DFT results

- sinoite (Si<sub>2</sub>ON<sub>2</sub>), B substitutional on N (B<sub>N</sub>): r2SCAN with HSE06 band edges (remark: a further charge may be stable; a charge may not be stable; the carriers may be the host's own) most positive stable charge state 4 e
- hydroxylated anatase TiO2(001), with 4.7 terminal OH per nm², after adsorbing 0.8 HF per nm², reaction HF(g) → HF(surface, split or whole), 1.28 nm² cell: HSE06//r2SCAN+rVV10 (remark: not checked against measurements; a rebuilt layer, which a real surface needn't reach) mean differential reaction energy over the range from zero to this coverage -1.07 eV
- Ru (0001), bare, reaction HfCp(NMe2)3 → C11H22HfN3* + H* (by C-H scission; HfCp(NMe2)3 = (cyclopentadienyl)tris(dimethylamido)hafnium) at a full inhibitor layer of acetylacetone (enol) (bound by Hacac → C5H7O2* + ½ H2; 2.5 per nm²), less one molecule per cell,, surface cell area 1.57 nm², p = 10 Pa: transition-state theory on rev-vdW-DF2//r2SCAN+rVV10 (remark: not checked against measurements; assumes that the H is carried off; with estimated vibrations) log10 of the net rate per site in s⁻¹ at 150 °C, for this reaction in the absence of competing ones -1.7, log10 of the net rate per site in s⁻¹ at 250 °C, for this reaction in the absence of competing ones -2.7, log10 of the net rate per site in s⁻¹ at 350 °C, for this reaction in the absence of competing ones -3.3
- amorphous SiO2 of low density, one H2 molecule, at one cell's bottleneck, in a ring of 10 Si and 10 O atoms, centred 2.84 Å from the nearest atom of the undisturbed glass, closest contact H to O 2.56 Å: PBE0-D3(BJ) on r2SCAN+rVV10 geometries (remark: not checked against measurements; the glass is a bond-switching model; the top is approximate, as no saddle converged) activation energy for permeation, from the gas phase to the top of the easiest path through the glass -0.09 eV, diffusion energy barrier ΔE<sub>diff</sub> (top of the easiest pathway through the glass, with the lowest-energy site as zero) 0.02 eV
- W (110), bare, tetrakis(dimethylamido)zirconium adsorbed on a full inhibitor layer of butanethiol (bound by BuSH → C4H9* + S* + ½ H2; 2.7 per nm²), less one molecule per cell,, simulation cell cross-section 1.48 nm²: rev-vdW-DF2//r2SCAN+rVV10 (remark: not checked against measurements; its electronic state is in doubt) adsorption energy for molecular (undissociated) adsorption, negative if favorable -0.95 eV
- amorphous gallium-zinc oxide (1:5 Ga:Zn), O vacancy holding one H (charge 0; as H on metal; the missing O was bonded to 4 Zn; nearest metals Zn at 1.8 Å, Zn at 1.8 Å, Zn at 2.2 Å, Zn at 2.7 Å and Zn at 3.3 Å): HSE06 on r2SCAN geometries (remark: not checked against measurements; a learned potential made the glass; it may ionize in a larger cell; this form is never the stable one in HSE06) square root of the second central moment of the full EPR spectrum due to In, Ga and H hyperfine interactions 3.8 mT, rms EPR linewidth ΔB<sub>rms</sub> (whole pattern, In, Ga and H hyperfine structure, top-contributing nucleus left out) 0.7 mT, PR_spin (fraction of cell, ≈150 atoms) 0.045
- H-terminated Ge(001)-(2×1), neutral Ga atom on Ge's site, periodic surface cell, 1.28 nm²: HSE06-D3(BJ)//r2SCAN+rVV10 (remark: r2SCAN+rVV10 missed its lab check) segregation energy to the first (top) atomic layer from the 9th (negative = energetically favored) 0.22 eV, E<sub>seg</sub>, 9th → 2nd layer (negative if favorable) 0.15 eV, ΔE<sub>seg</sub> (L9 → L3, trough site between dimer rows), <0 favourable -0.12 eV, E<sub>seg</sub>(9→3), site below a dimer row, negative = favourable 0.29 eV, ΔE<sub>seg</sub> (L9 → L4, trough site between dimer rows), <0 favourable -0.03 eV, energy change on moving the atom from the ninth to the fourth layer, beneath a dimer row 0.19 eV
- bare TiN(100) vs. amorphous SiO<sub>2</sub> (4.1 OH nm⁻²), initial uptake of MoOCl4 after the inhibitor butanal (100 Pa; a layer with a one-molecule gap in each cell wherever it stays), precursor pressure at the surface 10 Pa: transition-state theory on rev-vdW-DF2//r2SCAN+rVV10 (no better than guessing on published processes) (remark: this method missed its lab check on sticking probabilities; first steps on ideal surfaces, not a film's selectivity; one patch of a glass that a learned potential made; the slab has a lower form; this approach missed its lab check on selectivity; uptake on TiN(100) is rough) log10 of the uptake rate on TiN(100) over that on SiO<sub>2</sub> at 250 °C 2.3
- gaseous TeMe(NHMe), name: methyl(methylamido)tellurium: ωB97M-V//ωB97X-D3(BJ) E(cation, optimized) − E(cation, neutral geometry) -0.63 eV
- melt-quenched amorphous InGaZnO<sub>4</sub> (quench rate 270 K/ps), O atom (bonded to 2 In and 1 Zn; 3.09 Å from the defect) at interstitial H (charge +1; as a hydroxyl; nearest metals Ga at 2.5 Å, Zn at 2.5 Å, Ga at 2.7 Å, Ga at 3.4 Å and In at 3.4 Å): HSE06 on r2SCAN geometries (remark: such values missed their lab check; a learned potential made the glass) ¹⁷O quadrupolar coupling constant C_Q 3.49 MHz
- elementary step BH<sub>2</sub>OC(CH<sub>3</sub>)(CHC(CH<sub>3</sub>)(O))(ads) → acac(ads) + BH<sub>2</sub>(ads) on the Ir(211) surface, acac: acetylacetonate: rev-vdW-DF2 (remark: not checked against measurements; a bond is so stretched that an adsorbate may be little more than its pieces) reaction energy relative to isolated adsorbed species, without coadsorbate interactions -0.13 eV
- gas-phase ligand exchange Si(CH3)3(N(CH3)2) + SiH2Cl2 → SiCl(CH3)3 + SiH2ClN(CH3)2: r2SCAN-D4//ωB97X-D3(BJ) (remark: not checked against measurements) ΔH<sub>r</sub>(T = 298 K) -36.3 kJ/mol